| compound | symmetry | theory | remark | V/N [Å³/atom] |
|---|---|---|---|---|
| monoclinic Hf₂V₃Mo₂ | C2/m, monoclinic | HSE06 | doubtful: this method may have relaxed the cell to another structure than the given one | 16.3 |
| ZrTiPdIn | P4mm | PET-MAD-S 1.6 (machine-learned potential) | - | 18.6 |